DFT results

* hexagonal Er2NiAs2 (#194): r2SCAN meta-GGA (remark: metallic, and in good metals electrons carry most of the heat) K/G 1.91, longitudinal sound velocity 4.46 km/s, shear wave velocity 2.48 km/s, average speed of sound 2.76 km/s, Θ$_D$ 303 K, theoretical minimum κ$_L$ 0.71 W/m·K
* K3Sr2OsO6 (C2/m): r2SCAN meta-GGA electron m* (∥ a) 2.8 m₀, effective electron mass in the b direction 47 m₀